Simulation summary

1. the reaction Ru(PhEt)(chd)* → Ru(chd)* + PhEt* on Ru(10-15) precovered with 11.8 H per nm², 1.69 nm² cell, PhEt: ethylbenzene, chd: 1,3-cyclohexadiene: optB88-vdW//rev-vdW-DF2 (remark: the same calculation in rev-vdW-DF2 missed its lab check on clean surfaces' barriers; the barrier may be too high, as the path starts above the reactants' lowest state; the clean surface's value is doubtful) transition-state energy relative to that on the clean surface, both referenced to the gas phase 2.18 eV